DFT results

## AgFeW₂O₈ (silver iron tungsten oxide) (space group P2/c)
r2SCAN+U results
magnetic moment: 0.00 Bohr magnetons per atom

## delta-AuSn (space group P6₃/mmc)
r²SCAN results
magnetic moment: 0.00 Bohr magnetons per atom

## NdZnAsO (space group P4/nmm)
HSE results
remark: 4f moments left out
magnetic moment: 0.00 Bohr magnetons per atom

## Rb₄Na₂Li₂SrCa₇I₂₄ (space group P1)
r2SCAN+rVV10 results
magnetic moment: 0.00 Bohr magnetons per atom

## lead dioxide (space group I4₁/amd)
r²SCAN results
magnetic moment: 0.00 Bohr magnetons per atom

## HfTa₂O₇ (hafnium tantalum oxide) (space group Ima2)
r²SCAN results
magnetic moment: 0.00 Bohr magnetons per atom

## aluminum selenide (space group Cc)
r2SCAN+rVV10 results
magnetic moment: 0.00 Bohr magnetons per atom

## Ca₂YTh₃Sb₆ (calcium yttrium thorium antimonide) (space group C2/c)
r²SCAN results
magnetic moment: 0.00 Bohr magnetons per atom

## Li₃InO₃ (lithium indium oxide) (space group R3̄c)
r2SCAN+rVV10 results
magnetic moment: 0.00 Bohr magnetons per atom

## TiIr intermetallic (space group Cmcm)
r²SCAN results
magnetic moment: 0.00 Bohr magnetons per atom

## K₃DyMgHfO₆ (space group P6₃22)
HSE results
remark: 4f moments left out
magnetic moment: 0.00 Bohr magnetons per atom

## TiTc₂Si (titanium technetium silicide) (space group Fm3̄m)
r²SCAN results
magnetic moment: 0.00 Bohr magnetons per atom

## Zr₄C₃Te₂ (space group P3̄m1)
r²SCAN results
magnetic moment: 0.00 Bohr magnetons per atom

## double perovskite Y₂CoMnO₆
HSE results
magnetic moment: 0.00 Bohr magnetons per atom

## Be₄₉C₁₇N₁₀ (space group F4̄3m)
r2SCANh results
magnetic moment: 0.00 Bohr magnetons per atom

## LiCa₂Os₃ intermetallic (space group P6₃/mmc)
r²SCAN results
magnetic moment: 0.00 Bohr magnetons per atom

## K₃La₂V₃O₁₂ (potassium lanthanum vanadium oxide) (space group C2/c)
r²SCAN results
magnetic moment: 0.00 Bohr magnetons per atom

## La₃Sb₃N (space group C2/m)
r2SCAN+rVV10 results
magnetic moment: 0.00 Bohr magnetons per atom

## Li₂ZnSiSe₄ (space group Pmn2₁)
r2SCAN+rVV10 results
magnetic moment: 0.00 Bohr magnetons per atom

## MgIn₂GeSb₄ (space group I4̄2m)
r2SCAN+rVV10 results
magnetic moment: 0.00 Bohr magnetons per atom

## Ta₅Ni₂₁Pt₅Te₁₀ (tantalum nickel platinum telluride) (space group I4)
r²SCAN results
magnetic moment: 0.00 Bohr magnetons per atom

## HfSe₂I₂ (space group C2/m)
r2SCAN+rVV10 results
magnetic moment: 0.00 Bohr magnetons per atom

## MnCo₇As₂₄ (manganese cobalt arsenide) (space group R3̄)
r²SCAN results
magnetic moment: 0.06 Bohr magnetons per atom

## YNiP₂ (yttrium nickel phosphide) (space group I4̄m2)
r²SCAN results
magnetic moment: 0.00 Bohr magnetons per atom